| Crystal | Space group | Theory | Remark | Result | experiment |
|---|---|---|---|---|---|
| lithium indium gallium selenide (LiInGa4Se8) | #111 | PET-OMAD-S (machine-learned potential) | without LO-TO splitting | ω_max(Γ) 357 cm-1 | - |
| rocksalt GaAs | - | HSE06 | doubtful: it includes the strain energy of another functional's geometry | E_form -0.03 eV per atom | GaAs (F-43m): formation enthalpy -71 kJ/mol (298 K) |